Simulation summary

crystal & case & theory & result \\
\hline
the second transition state in the aqueous cleavage of the Si-O bond of SiF3-OSi(OH)3 (a cluster model of SiO2) by acid hydrolysis with H3O⁺ & 6 further explicit waters, etchant at 1 mol/L, associative path; at this point: H transfer & B3LYP-D4/C-PCM & Si-O distance (bond to the leaving group) 1.896 Å; magnitude of the imaginary frequency 430 cm-1 \\
the third transition state in the aqueous cleavage of the Si-O bond of Si(OH)3-OAs(OH)2 (a cluster model of arsenic-doped oxide) by HF2⁻ with NH4⁺ & 3 further explicit waters, etchant at 1 mol/L, its parts already together, associative path; at this point: Si-O breaks & B3LYP-D4/C-PCM & Si-O distance (bond to the leaving group) 2.217 Å; magnitude of the imaginary frequency 108 cm-1 \\
second intermediate in the aqueous cleavage of the Si-O bond of Si-OH at a corner of the cube Si8O12, whose other corners bear H (a cluster model of SiO2) by water & 3 further explicit waters, in pure water, associative path; at this point: adduct & B3LYP-D4/C-PCM & Si-O distance (bond to the leaving group) 1.681 Å \\
the first transition state in the aqueous cleavage of the Si-O bond of Si(OH)3-OC2H5 (a cluster model of deposited SiO2) by H3PO4 & 3 further explicit waters, etchant at 1 mol/L, associative path; at this point: Si-O forms and H transfer & B3LYP-D4/C-PCM & Si-O distance (bond to the leaving group) 1.736 Å; magnitude of the imaginary frequency 649 cm-1; Si-O distance (forming bond) 1.883 Å; angle between the forming bond and the bond to the leaving group 86 degrees \\